Calculated properties

| Crystal | Symmetry | System | Theory | Remark | Result |
|---|---|---|---|---|---|
| CsRb4F5 (100) surface | C2/m | 5.8 Å film | HSE06 | - | surface energy per unit area 0.4 J m-2 |
| Sc3SnS2 | C2/m | - | HSE06 | - | calculated band gap 0.0 eV |
| NiSnSb2 | P3m1 | (11-20) surface, 6.1 Å film | BLYP | - | workfunction 4.1 eV |
| TaSn4Se10 | P-3m1 | point defect As(Se) (site 2 of 5), 1 in 30 | HSE06+D3(BJ) | - | substitutional energy 1.9 eV |
| Pt2AuSn4 | R-3m | point defect In(Sn) (6-fold site), 1 in 16 | optB88-vdW | - | density of states within about 0.4 eV of the Fermi energy 0.342 states/eV per atom |
| CdHgS2 | Pna21 | point defect Se(S) (site 2 of 2), 1 in 16 | r2SCAN | - | calculated max. energy gap near EF 0.679 eV; calculated energy separation between the highest filled and lowest empty states 0.679 eV |
| FeNb2O6 | C2/m | (010) surface, 3.7 Å film | PBEsol | - | electron affinity χ 4.4 eV |
| AgSe2NbO7 | Cmcm | point defect Sb(Se), 1 in 8 | r2SCAN+rVV10 | doubtful: it includes the strain energy of another functional's geometry | substitutional energy -0.9 eV |
| Zn4Sn2SiGeN8 | Pm | - | mBJ | - | optical absorption threshold at 10 per micron 3.890 eV; reflectivity at 589 nm 16.92 %; real part of the complex refractive index at 589 nm 2.396; k (589 nm) 0.044; real part of the complex refractive index at 193 nm 2.498; k (193 nm) 0.775 |
| MgZn5SSe5 | Cm | Sb substituting for Zn (site 1 of 5), 1 in 15 | r2SCAN | - | cell spin magnetic moment 1 μ_B; highest spin moment of any atom 0.365 μ_B |
| PdIn | C2/m | neutral point defect v(In) (next to 6 Pd), 30-atom cell | HSEsol | - | density of states within about 0.4 eV of the Fermi energy 0.327 states/eV per atom |
| mcbirneyite (copper(II) orthovanadate) | - | point defect Ru(V), 1 in 4 | PBEsol+DMFT | - | highest long-lived on-site d-electron moment in the paramagnetic (PM) phase 0.881 μ_B; largest instantaneous d-shell moment m_inst 1.526 μ_B |
| Ti2AlC | R-3m | neutral point defect Al(Ti), 28-atom cell, from the pure elements | PBEsol | - | defect formation energy 1.7 eV |
| VSnS3Te | P3m1 | neutral S interstitial, 24-atom cell, from the pure elements | LDA | doubtful: it includes the strain energy of another functional's geometry | defect formation energy 1.6 eV |
| GdSiO | C2/m | neutral point defect O(i), 24-atom cell | r2SCAN | - | cell spin magnetic moment 0.000 μ_B; highest spin moment of any atom 6.913 μ_B |
| Ga2S2Te | I41md | point defect Sn(S), 1 in 16 | HSE06 | - | c 10.54 Å; mean dopant-site bond length (CN = 3) 2.590 Å; atomic volume change ΔΩ/Ω0 3.774 % |
| BaSnBi2 | Cmcm | - | r2SCAN | doubtful | density of states within about 0.2 eV of the Fermi energy 0.399 states/eV per atom |
| Ba2Ga3Sn | Pmm2 | point defect Zn(Sn), 1 in 4 | r2SCAN | - | length of lattice vector a 4.498 Å; cell length b 5.144 Å; c 7.799 Å; mean dopant-site bond length (CN = 3) 2.532 Å; atomic volume change ΔΩ/Ω0 -1.023 % |
| YSc2Pd4In | R-3m | (10-10) surface, 6.7 Å film | MS-PBEl | doubtful: it includes the strain energy of another functional's geometry | surface energy per unit area 1.3 J m-2 |
| SrCa3Zn | Cm | (010) surface, 8.2 Å film | AM05 | - | calculated band gap 0.0 eV |
| Sn3GeSi12 | Cm | neutral Sn-on-Si antisite (site 11 of 12), 32-atom cell, from the pure elements | r2SCAN | - | defect formation energy 0.1 eV |
| modified-fluorite ruthenia | - | - | SOGGA | - | density of states within about 0.4 eV of the Fermi energy 0.544 states/eV per atom |
| Ra2MgSb2 | Ibam | neutral point defect v(Mg), 30-atom cell, from the pure elements | TPSS | doubtful: it includes the strain energy of another functional's geometry | defect formation energy 2.0 eV |
| W2MoSeS3Te2 | Cm | - | rev-vdW-DF2 | - | formation energy from the elements -0.6 eV/atom |